DFT results

CCSD(T)//ωB97X-D3(BJ) predicts that the homogeneous gas reaction RuO₄ + CH₃OH → RuO₃(CH₃O)(OH) (addition route) (remark: not checked against measurements; its basis overbinds saddles with such heavy atoms, so the barrier is probably too low) has a singlet TS enthalpy relative to isolated reactants (T = 298 K) of 107.5 kJ mol⁻¹.
r2SCAN on r2SCAN+rVV10 geometries gives the reaction Si-O + HF → Si-F + H-O of one molecule with one Si-O bond in a-MgSiO₃ (at one 1.62 Å bond picked as typical, with the attacked Si bonded to 4 O, and the leaving O to 1 Si and 2 Mg at angles of 98° and 130° to the bond) (remark: barely checked against measurements; a learned potential made the glass; other bonds change too; probably about 0.2 eV too low, to judge by coupled cluster on molecules; the search is unsure in glasses with a metal; the highest of 2 saddles; includes the molecule's move from another atom, where it may react more easily) a reaction barrier measured from the molecule's most stable state beside the bond of 2.55 eV.